Calculated properties

DFT (LDA) gives WS2 [P63/mmc] (+1% uniaxial strain along [11-20]) an energy relative to the unstrained cell of 1.301 meV/atom and a uniaxial stress, positive in tension of 2.419 GPa. GFN1-xTB (tight binding) predicts that hexagonal BN (boron nitride) [P-6m2] (+0.75% shear strain between [1-100] and [0001]) has an energy relative to the unstrained cell of -0.001 meV/atom and a shear stress of 0.002 GPa. DFT-PBE gives trigonal SrSn2Si2 [P-3m1] (+1.5% uniaxial strain along [0001]) an energy relative to the unstrained cell of 0.814 meV/atom and a uniaxial stress, positive in tension of 0.677 GPa. MACE-MPA-0 (machine-learned potential) gives Sb2WO6 [Aea2] (+3% biaxial strain in the (010) plane) (remark: doubtful: it relaxed to a cell whose proportions differ from the given one's by over 8%) an energy relative to the unstrained cell of 8.404 meV/atom and a mean in-plane stress, positive in tension of 2.668 GPa. DFT-PBE gives rhombohedral ScZnInO4 [R3m] (+2% biaxial strain in the (0001) plane, other dimensions held) an energy relative to the unstrained cell of 10.76 meV/atom and a mean in-plane stress, positive in tension of 6.622 GPa. PET-MAD-S 1.6 (machine-learned potential) gives orthorhombic W2CoPtP2 [Pmn21] (-1.5% biaxial strain in the (001) plane, other dimensions held) an energy relative to the unstrained cell of 9.848 meV/atom and a mean in-plane stress, positive in tension of -8.229 GPa. SevenNet-0 (machine-learned potential) gives cubic Mg3ZnO4 [Pm-3m] (+2.25% shear strain between [001] and [110]) an energy relative to the unstrained cell of 1.480 meV/atom and a shear stress of 2.158 GPa. SevenNet-l3i5 (machine-learned potential) gives beta-PbO2 [P42/mnm] (-3% uniaxial strain along [001], other dimensions held) an energy relative to the unstrained cell of 10.27 meV/atom and a uniaxial stress, positive in tension of -7.748 GPa. MACE-MPA-0 (machine-learned potential) predicts that monoclinic Sn3SiGe4 [Cm] (+1% biaxial strain in the (001) plane, other dimensions held) has an energy relative to the unstrained cell of 1.962 meV/atom and a mean in-plane stress, positive in tension of 1.114 GPa. GFN1-xTB (tight binding) predicts that monoclinic GaAlAs2 [Cm] (+1.6% uniaxial strain along [100], other dimensions held) has an energy relative to the unstrained cell of 1.957 meV/atom and a uniaxial stress, positive in tension of 1.687 GPa. DFT-r2SCAN predicts that orthorhombic InGaTeSe [Ima2] (+1% uniaxial strain along [100]) has an energy relative to the unstrained cell of 0.551 meV/atom and a uniaxial stress, positive in tension of 0.626 GPa. PET-OMat-S (machine-learned potential) predicts that orthorhombic Ga4AlP5 [Imm2] (-1.2% biaxial strain in the (001) plane) has an energy relative to the unstrained cell of 2.460 meV/atom and a mean in-plane stress, positive in tension of -1.597 GPa. CHGNet 0.3.0 (machine-learned potential) predicts that orthorhombic HfTiO4 (hafnium titanate) [Pmmm] (-1.2% uniaxial strain along [100]) has an energy relative to the unstrained cell of 1.698 meV/atom and a uniaxial stress, positive in tension of -3.878 GPa. SevenNet-0 (machine-learned potential) predicts that a 2D sheet of Bi2S3 (bismuth trisulfide) (+1.2% biaxial strain in its plane) has an energy relative to the unstrained cell of 1.873 meV/atom and a mean in-plane stress, positive in tension of 0.858 N/m. DFT-PBEsol predicts that rhombohedral Mn2FeTe3 [R-3c] (-1.5% biaxial strain in the (0001) plane) (remark: doubtful) has an energy relative to the unstrained cell of 3.509 meV/atom. DFT-PBE gives monoclinic Zn2GaAl3O8 [Cm] (-3% uniaxial strain along [001], other dimensions held) an energy relative to the unstrained cell of 8.815 meV/atom and a uniaxial stress, positive in tension of -8.848 GPa.